Compound & Space group & System & Theory & Remark & Result \\
\hline
Pt3GeBi5 & P31m & (10-10) surface, 17.1 Å film & HSE06 & doubtful & DOS near E$_{F}$ (about ±0.2 eV) 0.309 states/eV per atom \\
Hg3Zn3SeTe5 & Pm & Cd substituting for Hg (site 2 of 3), 1 in 6 & SevenNet-l3i5 (machine-learned potential) & - & ΔE$_{sub}$ -0.60 eV \\
Ba2TiSe4 & - & (100) film, about 7 Å thick (on the ordered crystal's own axes) & r²SCAN & doubtful: the smearing may have much effect on the result & ionization energy 4.26 eV \\
AlGaO$_{2}$ & Imm2, orthorhombic & - & PBEsol & doubtful: it relaxed to a cell whose proportions differ from the given one's by over 8% & bulk modulus B$_{0}$ 106 GPa \\